DFT results

Within DFT-PBEsol, Fe_{Mn} in Mn-Zn-Ga compound MnZnGa2 [#123] (1 in 8) is found to have a substitution energy of 0.23 eV.

Within PET-OMat-S (machine-learned potential), Hf_{Zr} (next to 3 C and 3 N) in CN2TiZr2 [#156] (1 in 8) is found to have a substitution energy of -0.12 eV.

Within DFT-HSE06, Cu_{Sn} in Ti-Sn compound Ti3Sn [#221] (1 in 8) is found to have a substitution energy of 1.69 eV.

Within r²SCAN+D3(BJ), Cl_{O} (site 3 of 3) in copper indium oxide (CuInO3) [#160] (1 in 21) (remark: doubtful: it includes the strain energy of another functional's geometry) is found to have a substitution energy of 1.58 eV.

Within DFT-HSE06, Al_{Ga} (site 3 of 4) in ordered GaP0.125As0.875 [#3] (1 in 16) (remark: doubtful: it includes the strain energy of another functional's geometry) is found to have a substitution energy of -0.34 eV.

Within DFT-HSE06, Ir_{Co} in U-Co-Ga compound UCoGa5 [#123] (1 in 4) is found to have a substitution energy of -1.75 eV.

Within DFT-PBEsol, Ga_{Al} (next to 4 Co and 4 Ni) in Co-Ni-Al compound CoNi3Al2 [#99] (1 in 8) is found to have a substitution energy of 0.43 eV.

Ga_{Al} (site 2 of 3) in Al3AsInP3 [#1] (1 in 12) was studied in DFT-PBEsol, where its substitution energy equals 0.33 eV.

Sn_{Zr} in 1T-zirconium(IV) telluride (1 in 9) was studied in OFR2 (remark: doubtful: it includes the strain energy of another functional's geometry), where its substitution energy equals 3.04 eV.

Sc_{Yb} (20-fold site) in Yb-Cu-Al compound YbCuAl2 [#12] (1 in 9) was studied in DFT-PBEsol, where its substitution energy equals 0.25 eV.

Au_{Pd} in Al2Cu2FeHf2Pd [#25] (1 in 4) was studied in DFT-PBEsol, where its substitution energy equals 0.51 eV.

Ge_{Nb} in t-lanthanum orthoniobate (1 in 8) was studied in DFT-r2SCAN, where its substitution energy equals 6.44 eV.

Zn_{Al} (site 1 of 4) in Sr-La-Al compound SrLa3Al8 [#156] (1 in 24) was studied in DFT-r2SCAN, where its substitution energy equals 0.31 eV.

Ge_{Si} in tantalum ruthenium silicide (Ta2RuSi2) [#12] (1 in 12) was studied in DFT-HSE06 (remark: doubtful: it includes the strain energy of another functional's geometry), where its substitution energy equals 0.92 eV.

As_{Sn} (next to 4 Si) in ordered Si0.5Ge0.25Sn0.25 [#1] (1 in 8) was studied in DFT-r2SCAN (remark: doubtful: it includes the strain energy of another functional's geometry), where its substitution energy equals -0.32 eV.

Ga_{B} in calcium palladium nickel boride (CaPdNi3B) [#191] (1 in 6) was studied in DFT-r2SCAN, where its substitution energy equals 1.53 eV.